Calculated properties

[r²SCAN+rVV10] CdAlAsSe (R3m), at 300 K: phonon frequency at 50% of cumulative κ_lat (grain size 100 nm) = 75 1/cm, phonon frequency at 90% of cumulative κ_lat (grain size 100 nm) = 136 1/cm